DFT results

Mg-doped polar orthorhombic (Pca2_1) ZrO2 with Mg on 3.12% of cation sites, compensating vacancies on 1.56% and uncompensated vacancies on 1.56% of the O sites, zero external stress, one Zr31MgO62 SQS supercell, one domain, index 1 for the long axis and 3 for the polar axis, pointing along P relative to fluorite; DFT (LDA) (remark: not checked against measurements); elastic tensor component C44: 77 GPa; elastic tensor component C55: 83 GPa; elastic tensor component C66: 115 GPa
polar orthorhombic (Pca21) HfO2 with Ba on 6.25% of the cation sites and Ta on 12.5% of the cation sites, stress-free, one quasi-random Hf26Ta4Ba2O64 cell, single domain, axis 1 the long one and 3 along the polarization as counted from fluorite; DFT (LDA) (remark: not checked against measurements); elastic tensor component C44: 90 GPa; elastic tensor component C55: 89 GPa; elastic tensor component C66: 118 GPa
Y,W-codoped polar orthorhombic HfO2 (Pca2₁) with 12.5% Y and 6.25% W on the cation sites, zero external stress, one Hf26Y4W2O64 SQS supercell, one domain, index 1 for the long axis and 3 for the polar axis, pointing along P relative to fluorite; DFT-HSE06 (remark: not checked against measurements); elastic tensor component C44: 88 GPa; elastic tensor component C55: 69 GPa; elastic tensor component C66: 109 GPa
layered La-doped Pca2₁ HfO2, La on 12.5% of cation sites filling adjacent cation planes ⊥ b in turn, with compensating vacancies on 3.12% of O sites, σ = 0, Hf28La4O62 simulation cell, monodomain, direction 1 = longest axis, direction 3 = +P defined from the fluorite structure; DFT-PBEsol (remark: not checked against measurements); elastic tensor component C44: 80 GPa; elastic tensor component C55: 69 GPa; elastic tensor component C66: 93 GPa
Y,V-codoped polar orthorhombic HfO2 (Pca2₁) with 3.12% Y and 3.12% V on the cation sites, zero external stress, one Hf30YVO64 SQS supercell, one domain, index 1 for the long axis and 3 for the polar axis, pointing along P relative to fluorite; DFT (LDA) (remark: not checked against measurements); elastic tensor component C44: 87 GPa; elastic tensor component C55: 79 GPa; elastic tensor component C66: 130 GPa
Sr,W-codoped polar orthorhombic HfO2 (Pca2₁) with 3.12% Sr and 3.12% W on the cation sites, zero external stress, one Hf30SrWO64 SQS supercell, one domain, index 1 for the long axis and 3 for the polar axis, pointing along P relative to fluorite; DFT (LDA) (remark: not checked against measurements); elastic tensor component C44: 92 GPa; elastic tensor component C55: 95 GPa; elastic tensor component C66: 136 GPa